Computed values

When barium fluoride (P6_3/mmc) is calculated with HSE06 hybrid DFT, the calculated minimum direct band gap is 8.17 eV. Experiment gives BaF2 (fluorite, Fm-3m) a smallest direct gap of 11.0 eV (single crystal, Γ15-Γ1 interband transition, above exciton peak, reflection spectra).
When SmPt4In (F-43m) is calculated with r2SCAN meta-GGA, the crystal density is 15.68 g/cm³, the decomposition energy ΔEd (compound minus competing phases) is -10 meV atom⁻¹ and the N(EF) is 0.55 per eV per atom.